DFT results

r2SCAN+rVV10 gives a surface Al atom (bonded to 3 N, and to C of the adsorbate; 0.1 Å above the adsorbate-free surface's top heavy atom; one of 2 alike) beside intact adsorbed InMe3 on bare (10-10) face of AlN (surface coverage 1.08 nm⁻²) (remark: partly dissociated, with a bond stretched by over 18%; at best metastable, as a reacted form is lower) a min. Al-N bond distance of 1.81 Å, a maximum bond distance r_max(Al–N) of 1.92 Å and a substrate–adsorbate bond distance d(Al–C) of 2.07 Å.